Calculated properties

ZnLi2SiTe2Se2 [Pc]
functional: r2SCAN+rVV10
density: 4.27 g/cc
signed distance to the hull of all other phases (positive above): 34 meV atom⁻¹
E_coh: 3.28 eV/atom

Al3C [R-3m]
functional: r2SCAN+rVV10
density: 2.90 g/cc
signed distance to the hull of all other phases (positive above): 116 meV atom⁻¹
E_coh: 4.75 eV/atom
total density of states (TDOS) at EF: 0.25 per eV per atom

GaLiNaCsAs2 [Pbcm]
functional: r2SCAN
density: 4.18 g/cc
signed distance to the hull of all other phases (positive above): 25 meV atom⁻¹
E_coh: 2.66 eV/atom

PdSrSi [P2_13]
functional: r2SCAN
density: 5.31 g/cc
signed distance to the hull of all other phases (positive above): -59 meV atom⁻¹
E_coh: 4.33 eV/atom
total density of states (TDOS) at EF: 0.20 per eV per atom

Be4ZnSe5 [P2_1]
functional: r2SCAN+rVV10
density: 4.57 g/cc
signed distance to the hull of all other phases (positive above): 14 meV atom⁻¹
E_coh: 3.98 eV/atom

Mo2InNaO8 [I-4]
functional: r2SCAN+rVV10
density: 5.40 g/cc
signed distance to the hull of all other phases (positive above): 24 meV atom⁻¹
E_coh: 5.32 eV/atom

AuRhMn2 [P4/nmm]
functional: r2SCAN
density: 11.23 g/cc
signed distance to the hull of all other phases (positive above): 70 meV atom⁻¹
E_coh: 4.20 eV/atom
total density of states (TDOS) at EF: 0.30 per eV per atom

Ta16CsTe3Se5 [Cm]
functional: r2SCAN+rVV10
density: 10.42 g/cc
signed distance to the hull of all other phases (positive above): 47 meV atom⁻¹
E_coh: 6.59 eV/atom
total density of states (TDOS) at EF: 0.63 per eV per atom